Computed values

crystal & case & method & remark & NQCC C_Q for ¹⁷O [MHz] & ηQ \\
\hline
amorphous In-Zn oxide (In:Zn = 1:3) & O atom (bonded to 4 Zn; to 1 In and 3 Zn without the defect; 3.47 Å from the defect) at an O vacancy (charge 0; the missing O was bonded to 2 In and 2 Zn; nearest metals In at 1.7 Å, Zn at 2.3 Å, In at 2.5 Å, Zn at 2.6 Å and Zn at 3.1 Å) & DFT-r2SCAN & such values missed their lab check; a learned potential made the glass; it may ionize in a larger cell; includes a lasting rearrangement of the glass & -2.15 & 0.51 \\